* first transition state in the aqueous cleavage of the Ge-Ge bond of Ge(OH)3-GeH3 (a cluster model of germanium) by acid hydrolysis with H3O⁺, 3 further explicit waters, etchant at 1 mol/L, associative path; at this point: Ge-O forms and H transfer: B3LYP-D4/C-PCM length of the Ge–Ge bond to the leaving group 2.434 Å, imaginary-mode frequency ν_i (magnitude) 558 cm-1, forming Ge–O bond distance 2.623 Å, angle between the forming bond and the leaving-group bond 78 degrees
* the intermediate in the aqueous cleavage of the Ge-Ge bond of GeH3-GeH3 (a cluster model of germanium) by NH2O⁻, 3 further explicit waters, etchant at 1 mol/L, direct path with no adduct; at this point: with the bond broken and a new group on the center: B3LYP-D4/C-PCM length of the Ge–Ge bond to the leaving group 6.142 Å, Ge–O bond distance (new bond) 1.849 Å, new bond–leaving group bond angle 22 degrees
* first transition state in the aqueous oxidation of the Ge-Ge bond of GeH(OH)2-GeH3 (a cluster model of germanium) by H2O2 with HF, 3 further explicit waters, etchant at 1 mol/L, its parts already together, multistep oxidation; at this point: Ge-O forms and H transfer: B3LYP-D4/C-PCM length of the Ge–Ge bond to the leaving group 2.433 Å, imaginary-mode frequency ν_i (magnitude) 113 cm-1, forming Ge–O bond distance 2.520 Å, angle between the forming bond and the leaving-group bond 75 degrees
* second transition state in the aqueous oxidation of the Ge-Ge bond of Ge(OH)2F-GeH3 (a cluster model of germanium) by HO2⁻, 3 further explicit waters, etchant at 1 mol/L, multistep oxidation; at this point: Ge-O forms, Ge-Ge breaks and O-O breaks: B3LYP-D4/C-PCM length of the Ge–Ge bond to the leaving group 2.582 Å, imaginary-mode frequency ν_i (magnitude) 508 cm-1
* first transition state in the aqueous cleavage of the Ge-Ge bond of Ge(GeH3)(OH)2-GeH3 (a cluster model of germanium) by HF2⁻, 6 further explicit waters, etchant at 1 mol/L, associative path; at this point: Ge-F forms and 2 H transfers: B3LYP-D4/C-PCM length of the Ge–Ge bond to the leaving group 2.435 Å, imaginary-mode frequency ν_i (magnitude) 669 cm-1, forming Ge–F bond distance 2.620 Å, angle between the forming bond and the leaving-group bond 76 degrees